First-principles data

Compound, Space group, Case, Method, Remark, Result
Ca2ZrSnO6, R3, at 300 K, DFT-r2SCAN, -, percentage ratio of third-order to harmonic forces under classical thermal sampling 15; four-phonon scattering as a percentage of all scattering of heat-carrying phonons 5; percentage contribution of tunneling to thermal conductivity 6
MnMgBiO₆, No. 2, -, DFT-r2SCAN, without LO-TO splitting, maximum zone-center phonon frequency (no LO-TO splitting) 663 cm⁻¹
HfZnPN, R-3m, -, HSE06 + SOC, -, undoped Seebeck coefficient at 600 K in the density-of-states scattering model 546 μV/K; undoped Seebeck coefficient at 900 K in the density-of-states scattering model 352 μV/K
Ru₂BaO₆, No. 55, -, DFT-r2SCAN, without LO-TO splitting, maximum zone-center phonon frequency (no LO-TO splitting) 696 cm⁻¹